DFT results

| Crystal | Case | Functional | CQ(⁶⁹Ga) [MHz] | Voronoi spin population of the atom [electrons] |
|---|---|---|---|---|
| β-Ga₂O₃ | Hg_Ga center, charge 0, spin 1/2, on the Ga site with 6 O at a mean 2.00 Å, about C1 symmetry, nucleus: Ga with 6 O at 1.92 to 2.10 Å, 3.19 Å from the atom with the most spin | PBEsol on HSE06 geometries | 13.5 | -0.002 |